Simulation summary

Calculations on a single Al self-diffusion hop by the vacancy mechanism in Al₂Ti in Cmmm (2.88 Å jump with fractional vector 0, -0.17, 0.5, from the 2b Al site to the 4j Al site, with the a axis shorter than b) with PBEsol + a wind-force scattering model (remark: the same calculation in r2SCAN missed its lab check; the scattering model may not suit this case; its sign is often wrong in transition metals) yield an electron-wind parameter K = ρZ_wind for I ∥ jump vector, counted negative when the wind drives the atom along the electron flow of -51 μΩ-cm. Calculations on the reaction Al(CH3)ClI* → AlClI* + CH3* on Al-terminated Al3Ti(110) with harmonic transition-state theory on RPBE//rev-vdW-DF2 yield a lg(k_fwd/s⁻¹) at 200 °C of 8.2, a lg(k_fwd/s⁻¹) at 300 °C of 8.9, a lg(k_fwd/s⁻¹) at 400 °C of 9.4, a log₁₀(k_−1/s⁻¹), reverse step, per site with θ = 1 for each reacting adsorbate, T = 300 °C of 10.1 and a log10 of the reaction probability per gas-surface collision at 300 °C of -0.5. Calculations on the aqueous oxidation of the Si-Si bond of SiH-Si across the dimer of a nine-atom cage cut from Si(100) and capped with H (a cluster model of silicon) by H2O2 (3 further explicit waters, etchant at 1 mol/L, multistep oxidation) with ωB97M-V/C-PCM//B3LYP-D4 (remark: this method missed its lab check; the change with temperature is unreliable) yield a base-10 logarithm of the per-bond Eyring rate in s⁻¹ at 80 °C and an etchant concentration of 1 mol L⁻¹ of -7.5. With r²SCAN+rVV10, we obtain for tBuCOOH adsorbed on bare α-MoO3(010) (coverage 0.77 per nm², intact) an E_def(surface) of 0.06 eV, an adsorbate preparation energy of 0.04 eV, an E_int between the deformed adsorbate and surface of -0.67 eV and a nonlocal vdW term of the adsorption energy of -0.30 eV. With HSE06-D3(BJ)//r²SCAN+rVV10 with a ωB97M-V cluster correction, we obtain for the etch step (*Si)(*SiH)2SiH + CF3(g) → (*Si)(*SiH)2Si• + CHF3(g) (CF3• taking H) on H-Si(110) surface with each top Si atom singly terminated (1.25 nm² cell) (remark: r2SCAN+rVV10 missed its lab check on barriers; semilocal DFT tends to lower or remove radicals' barriers) an intrinsic activation barrier (referenced to the adsorbed reactants) of 0.13 eV, a TS energy relative to isolated reactants of -0.01 eV, a transition-state energy relative to the adsorbed products of 1.40 eV and an overall reaction barrier, taken as the greatest climb from any state to a later one on the energy profile including desorption of 0.13 eV. Calculations on an O vacancy (charge +1; the missing O was bonded to 1 In, 1 Ga and 2 Zn; nearest metals Ga at 1.8 Å, Zn at 2.1 Å, Zn at 2.5 Å, In at 2.6 Å and Ga at 3.5 Å) in a-InGaZnO₄ model prepared by cooling at 3 K/ps with hybrid DFT (HSE06) (remark: not checked against measurements; a learned potential made the glass; it may ionize in a larger cell) yield a ΔE vs. the mean of the q+1 and q−1 charge states (state q never stable if ΔE > 0) of 0.53 eV. With ωB97M-V//ωB97X-D3(BJ), we obtain for the gas-phase dissociative ionization e⁻ + n-C3F7I → CF3CF2CFI + F⁺ + 2 e⁻ (parent molecule: heptafluoro-1-iodopropane) a 0 K thermochemical limit for the reaction of 22.27 eV. Calculations on WSi2 in I4/mmm (C11b structure, in biaxial tension in (110), equal strains in the plane, free along its normal) with DFT (r2SCAN) yield an out-of-plane strain at 0.8% biaxial strain of -0.3 %, an out-of-plane strain at 2% biaxial strain of -0.6 %, an out-of-plane strain at 4% biaxial strain of -1.3 %, an out-of-plane strain at 6% biaxial strain of -1.9 % and an out-of-plane strain at 8% biaxial strain of -2.5 %. With r²SCAN+rVV10, we obtain for atomic Cl adsorbed on Ru(0001), with a full layer of H in fcc hollows (coverage 0.99 per nm²) an E_def(surface) of 1.04 eV, an E_int between the deformed adsorbate and surface of -3.51 eV, a nonlocal vdW term of the adsorption energy of -0.21 eV, a ΔE_ZPE on adsorption of 0.03 eV and a highest adsorbate harmonic frequency of 244 1/cm. Calculations on the Si-vacancy pair (SiHf–VHf) in baddeleyite-type HfO₂ (charge -3, spin 1/2, about C1 symmetry, nucleus: O with 3 Hf at 2.05 to 2.15 Å, 2.56 Å from the atom with the most spin) with r²SCAN on HSE06 geometries yield an electric quadrupole interaction constant eQV_zz/h of O-17 of -1.14 MHz and a N↑ − N↓ in the atom's Voronoi cell of 0.086 electrons. With DFT (r2SCAN), we obtain for W on In's site near the interface of amorphous HfO2 on amorphous In3GaZn2O8 (6.6 Å into the amorphous In3GaZn2O8 from interface 1) (remark: one site in one model; shallow levels aren't counted) a q for E_VBM ≤ EF ≤ E_CBM in a-In₃GaZn₂O₈ of 3 e. Calculations on an O atom (neighbours In at 1.97 Å (which has 5 O), In at 2.08 Å (6 O), In at 2.12 Å (6 O); 3.8 Å from the defect) at an O vacancy (charge +2; the missing O was bonded to 3 In and 1 Zn; nearest metals In at 2.1 Å, Zn at 2.5 Å, In at 2.6 Å, In at 2.6 Å and In at 3.5 Å) in amorphous In-Zn oxide (In:Zn = 1:1) (1 eV broadening, energy scale calibrated to ZnO's measured peak) with r²SCAN with half a core hole (remark: not checked against measurements; a learned potential made the glass; includes a lasting rearrangement of the glass) yield an O K-edge XANES peak height (absolute cross section, peak 1 of 4) of 1.14 Mb, a X-ray absorption cross-section σ at the 2nd of 4 O K-edge peaks of 0.76 Mb, an O K-edge absorption cross section at the 3rd of 4 peaks of 0.72 Mb and an O K-edge XAS peak cross-section (peak 4 of 4) of 0.66 Mb.